Calculated properties

Q: What does DFT-r2SCAN give for TlNiGaF6 (P312)?
A: The hole mass (harmonic mean over directions) is 6.151 m_e, the shear modulus (Hill average) is 17.63 GPa, the Young's modulus (Hill average) is 47.14 GPa, the elastic constant C11 is 91.57 GPa, the elastic constant C12 is 48.92 GPa and the elastic constant C13 is 31.33 GPa.

Q: What does r2SCAN+D3(BJ)-ATM give for CuZrP2 (P4/nmm) (pressure: 6 GPa)?
A: The volume is 14.3 Å³ per atom.

Q: What does N12 give for C4H8N3O4As (P1) (remark: doubtful)?
A: The mean electron mass is 5.40 electron masses.

Q: What does PET-MAD-S 1.6 (machine-learned potential) give for Zr4CN3 (Cmmm)?
A: The energy of formation is -1.80 eV per atom.

Task: estimate the DFT-HSE06 result for Ti (Pm-3n).
Answer: density of states within about 0.2 eV of the Fermi level 0.498 states/eV per atom, spin polarisation near the Fermi level -54.32 % and largest spin moment on one atom 1.083 μB

Task: estimate the r2SCAN+rVV10 result for ZrWSe4 (P2/m).
Answer: energy of formation -0.88 eV per atom

Q: What does DFT-r2SCAN give for UAsS (I4/mmm)?
A: The transverse speed of sound in a polycrystal is 2.550 km/s and the elastic Debye temperature is 302.8 K.

Q: What does BLYP give for ordered Mg0.25Cd0.75O (Pmmm) (+3% equibiaxial strain in (001))?
A: The density of states within about 0.2 eV of the Fermi level is 0.063 states/eV per atom.

Q: What does PET-OMat-S (machine-learned potential) give for Cd3Be2Te5 (Imm2)?
A: The shear modulus (Hill average) is 19.76 GPa, the Young's modulus (Hill average) is 51.22 GPa, the Poisson's ratio (Hill average) is 0.296, the longitudinal speed of sound in a polycrystal is 3.535 km/s, the transverse speed of sound in a polycrystal is 1.902 km/s and the elastic Debye temperature is 203.0 K.

Task: estimate the DFT-HSE06 result for Ni12AlP3 (P4/mmm) (-0.8% equibiaxial strain in (100)).
Answer: volume 10.3 Å³ per atom

Task: estimate the DFT-r2SCAN result for InBiS2 (C2/m).
Answer: density of states within about 0.2 eV of the Fermi level 0.139 states/eV per atom

Task: estimate the DFT-PBEsol result for ordered Hg0.5Zn0.5S (R3m) (remark: without LO-TO splitting).
Answer: top optical phonon 324 cm⁻¹

Q: What does HSE06+D3 give for C14H8O2 (P21/c) (pressure: 1.5 GPa) (remark: doubtful)?
A: The hole mass (harmonic mean over directions) is 2.285 m_e.

Q: What does AM05 give for Cs2PbO2 (P-1)?
A: The calculated smallest direct gap is 1.885 eV.

Q: What does SCAN+rVV10 give for AgTeS2 (Pmn21) (+2% equibiaxial strain in (010)) (remark: doubtful: the average over energy may be far from the value at the Fermi level itself, and can even change the other way)?
A: The density of states within about 0.2 eV of the Fermi level is 0.177 states/eV per atom.

Task: estimate the DFT-r2SCAN result for LaBi3Mo4N12 (C2).
Answer: hole mass (harmonic mean over directions) 1.052 m_e

Q: What does DFT-PBEsol give for ordered Na0.5Li0.5Sn2Cl5 (I422) (pressure: 2 GPa)?
A: The calculated band gap is 2.56 eV.

Q: What does AM05 give for SiGe (P-4m2) (+1.5% biaxial strain in the (100) plane)?
A: The onset of strong absorption (10 per μm) is 1.744 eV, the reflectance at 589 nm is 47.68 %, the refractive index at 589 nm is 5.075, the extinction coefficient at 589 nm is 1.377, the refractive index at 193 nm is 0.700 and the extinction coefficient at 193 nm is 2.545.

Task: estimate the LDA (VWN) result for K5AuAs2 (R-3m).
Answer: calculated band gap 0.54 eV

Q: What does r2SCAN+rVV10 give for PbNb2O2F8 (P-1)?
A: The volume is 17.6 Å³ per atom.

Task: estimate the MACE-MPA-0 (machine-learned potential) result for Na4SrCS (P-6m2) (remark: doubtful: it relaxed to a cell whose proportions differ from the given one's by over 8%).
Answer: lowest optical phonon at the zone centre (negative if imaginary) -171.2 cm⁻¹

Task: estimate the vdW-DF2 result for InAuAs2 (C2/m) (+1.6% equibiaxial strain in (001)).
Answer: calculated band gap 0.00 eV

Task: estimate the DFT-PBEsol result for Ag2PuCl6 (C2/m).
Answer: lowest optical phonon at the zone centre (negative if imaginary) 34.49 cm⁻¹

Task: estimate the r2SCAN+D3(BJ) result for C8H6Se2 (P21/c) (pressure: 3 GPa).
Answer: volume 10.3 Å³ per atom